formula	system	method	remark	result
adlayer of RuCp on Al/Ru-terminated RuAl(110)	1.77 nm² cell	RPBE//rev-vdW-DF2	not checked against measurements	E_form per adsorbate (mean, 0.6 nm⁻², reference states Ru(s), CH4(g), H2(g)) 6.04 eV; E_form per adsorbate (mean, 1.1 nm⁻², reference states Ru(s), CH4(g), H2(g)) 6.08 eV; E_form per adsorbate (mean, 1.7 nm⁻², reference states Ru(s), CH4(g), H2(g)) 6.15 eV; E_form per adsorbate (mean, 2.3 nm⁻², reference states Ru(s), CH4(g), H2(g)) 6.22 eV; E_form per adsorbate (mean, 2.8 nm⁻², reference states Ru(s), CH4(g), H2(g)) 6.42 eV; E_form per adsorbate (mean, 3.4 nm⁻², reference states Ru(s), CH4(g), H2(g)) 6.59 eV
an adlayer of MoCp on Si-terminated Mo5Si3(110)	1.01 nm² cell	r²SCAN+rVV10//rev-vdW-DF2	not checked against measurements; a forced packing, past saturation; may be too high, as it was run without spin	E_form per adsorbate (mean, 5.0 nm⁻², reference states Mo(s), CH4(g), H2(g)) 6.24 eV